Simulation summary

Compound & Case & Method & Remark & Quadrupole coupling C_Q of ⁷¹Ga [MHz] & Field-gradient asymmetry η \\
\hline
low-density a-InGaZnO$_4$ model with ρ = 5.53 g·cm⁻³ & Ga atom (with a share of the trapped electrons; neighbours O at 1.87, 1.92 and 1.93 Å; nearest metal Zn at 2.34 Å; 3.14 Å from the defect) at interstitial H (charge -1; as a hydroxyl; nearest metals In at 2.5 Å, Ga at 2.6 Å, In at 2.8 Å, In at 2.8 Å and Zn at 2.9 Å) & DFT (r2SCAN) & such values missed their lab check; a learned potential made the glass; it may ionize in a larger cell; metals trap two of the electrons, and in HSE06 such forms are almost never as stable as charge +1 & 25.8 & 0.63 \\